Experiment gives GeP (tetragonal high-pressure phase (distorted NaCl), quenched, I4mm) a density of 4.9 g/cm³ (X-ray density). When GeP [P4/mmm] is calculated with r²SCAN+D4, the mass density is 4.85 g cm⁻³, the energy relative to competing phases is 117 meV per atom and the total density of states (TDOS) at E$_{F}$ is 0.25 per eV per atom. When LiSr2NiO4 [I4/mmm] is calculated with r²SCAN+U, the volume per atom is 13.2 A^3/atom. We ran r2SCAN on Ba$_{2}$Cr$_{3}$NiAs$_{4}$ [P$\bar{1}$] and found that its volume per atom is 22.5 A^3/atom. When SnP2S6 [R3] is calculated with PBE, the volume per atom is 27.3 A^3/atom.